When PdNb$_2$S$_4$Se$_2$ (space group C2/m) is calculated with SCAN+rVV10, the density of states within about 0.4 eV of the Fermi level is 0.154 states/eV per atom.

When ordered Mg$_{0.5}$Zn$_{1.5}$Pt (space group Cmmm) is calculated with PBEsol, the density of states within about 0.4 eV of the Fermi level is 0.324 states/eV per atom.

We ran PBEsol on PdPt$_2$In$_3$ intermetallic (space group P$\bar{3}$m1) and found that its density of states within about 0.4 eV of the Fermi level is 0.359 states/eV per atom, its shear modulus (Hill average) is 20.34 GPa, its Young's modulus (Hill average) is 58.27 GPa, its highest zone-centre vibration of the computed cell is 154.1 cm⁻¹, its energy of mixing from PdIn and PtIn in the Pm-3m structure is -17.02 meV/atom and its Poisson's ratio (Hill average) is 0.432.

When 3R-NbS$_2$ is calculated with HSE06+D3(BJ), the density of states within about 0.4 eV of the Fermi level is 0.601 states/eV per atom.

When the strontium gold bismuth antimonide Sr$_4$Au$_4$BiSb$_3$ (space group P$\bar{4}$3m) is calculated with LDA, the density of states within about 0.4 eV of the Fermi level is 0.093 states/eV per atom.

When Ni3PdCd8 (space group Pm-3m) (on the lattice of Ni3PdIn8) is calculated with r2SCAN (remark: doubtful), the density of states within about 0.4 eV of the Fermi level is 0.434 states/eV per atom.

We ran HSE06 on ordered Zr$_{0.25}$Ti$_{0.75}$Si (space group Cm) and found that its density of states within about 0.4 eV of the Fermi level is 0.314 states/eV per atom, its highest zone-centre vibration of the computed cell is 475.4 cm⁻¹ and its energy of mixing from ZrSi and TiSi in the Cmcm structure is 38.30 meV/atom.

When MoSi5C6 (space group P3m1) is calculated with LDA, the density of states within about 0.4 eV of the Fermi level is 0.181 states/eV per atom.

We ran LDA on TaRu$_3$Al$_2$ intermetallic (space group P4/mmm) and found that its density of states within about 0.4 eV of the Fermi level is 0.418 states/eV per atom.

We ran r2SCAN on the iron aluminum vanadium silicide Fe$_6$Al$_3$V$_2$Si (space group Cmmm) (remark: doubtful: the average over energy may be far from the value at the Fermi level itself, and can even change the other way) and found that its density of states within about 0.4 eV of the Fermi level is 0.544 states/eV per atom.

When FePb$_2$ intermetallic (space group Fmmm) is calculated with HSE06, the density of states within about 0.4 eV of the Fermi level is 0.448 states/eV per atom and the largest spin moment on one atom is 3.170 μB.

When NbRh2Zn (space group Fmmm) is calculated with LDA, the density of states within about 0.4 eV of the Fermi level is 0.409 states/eV per atom.